At the DFT-r2SCAN level, Ni substituting for Fe in FeCoPt2 [Cmmm] (1 in 8) shows a density of states within about 0.4 eV of the Fermi level of 0.639 states/eV per atom, a spin polarisation near the Fermi level of -55.81 %, a net spin moment of the cell of 46.27 μB and a largest spin moment on one atom of 3.393 μB.

According to AM05, Au2Nb [Cmmm] has a density of states within about 0.4 eV of the Fermi level of 0.375 states/eV per atom.

At the DFT-r2SCAN level, B2 CoGa shows a density of states within about 0.4 eV of the Fermi level of 0.588 states/eV per atom.

According to HISS, Ca2Ge3MgZn4 [P-4m2] has a density of states within about 0.4 eV of the Fermi level of 0.155 states/eV per atom.

According to DFT-r2SCAN, Au substituting for Ni in CaNi3Cu2 [P6/mmm] (1 in 18) has a density of states within about 0.4 eV of the Fermi level of 0.859 states/eV per atom.

At the r2SCAN+D3(BJ)-ATM level, the point defect S_N in B2LaNRh2 [I4/mmm] (1 in every 5 substituted) shows a density of states within about 0.4 eV of the Fermi level of 0.175 states/eV per atom.

According to DFT-PBEsol, Zr3NbTa2Au4 [Amm2] has a density of states within about 0.4 eV of the Fermi level of 0.816 states/eV per atom, a shear modulus (Hill average) of 53.25 GPa, a Young's modulus (Hill average) of 144.3 GPa, a highest zone-centre vibration of the computed cell of 208.4 cm⁻¹, an energy of mixing from Nb2TaAu2 and Zr2TaAu2 in the I4/mmm structure of -1.402 meV/atom and a Poisson's ratio (Hill average) of 0.355.

According to rev-vdW-DF2, a neutral C vacancy (next to 2 Hf and 4 Nb) in HfNb5C4 [P-1] (30-atom cell) has a density of states within about 0.4 eV of the Fermi level of 0.514 states/eV per atom.

At the DFT-HSE06 level, Sc5Si3 [P63/mcm] shows a density of states within about 0.4 eV of the Fermi level of 0.434 states/eV per atom.

According to DFT-PBEsol, the point defect Pb_Bi in Bi2Pd4Sb2Sr3 [P-3m1] (1 in every 8 substituted) has a density of states within about 0.4 eV of the Fermi level of 0.357 states/eV per atom.

At the DFT-PBEsol level, Li substituting for Mo in A15 Mo3Pt [Pm-3n] (1 in 24) shows a density of states within about 0.4 eV of the Fermi level of 0.970 states/eV per atom.

At the DFT-HSE06 level, Ta substituting for Np in NpH2 [Fm-3m] (1 in 16) (remark: not the ground state) shows a density of states within about 0.4 eV of the Fermi level of 0.199 states/eV per atom, a spin polarisation near the Fermi level of -8.57 %, a net spin moment of the cell of 59.99 μB and a largest spin moment on one atom of 3.163 μB.